Within HSE06 on r²SCAN geometries, an O atom (bonded to 1 In, 1 Ga and 1 Zn at 1.83 to 2.10 Å) in a-InGaZnO4 (cooling rate 3 K/ps) (quenched, defect-free, sample ID 7) (remark: such values missed their lab check; a learned potential made the glass) is found to have a C_Q(¹⁷O) of 5.08 MHz.